Simulation summary

La2PdO4 (lanthanum palladium oxide) [Cmce, No. 64], on the lattice of La2CuO4 | PBE | theoretical band gap: 0.00 eV